First-principles data

According to OFR2, Rb2MoOCl5 [I4mm] (-1% biaxial strain in the (110) plane) has a net magnetization of 0.11 μ_B/atom.
According to rev-vdW-DF2, VSnS2Se2 [P-3m1] has a net magnetization of 0.17 μ_B/atom.